First-principles data

According to HSE06 hybrid DFT, MoPt4 in I4/m, No. 87 (+0.5% biaxial strain in the (001) plane) has a calculated bandgap energy of 0.00 eV.
At the DFT (PBEsol) level, ScNbV2P2 in I4mm, No. 107 shows a D(E) averaged from about 0.2 eV below to about 0.2 eV above EF of 0.633 states/eV per atom, an arithmetic mean of the Voigt and Reuss shear moduli of 86.19 GPa, a Young's modulus (Voigt–Reuss–Hill average) of 223.7 GPa, a C11 of 236.0 GPa, a C12 of 169.1 GPa and a C13 of 131.8 GPa.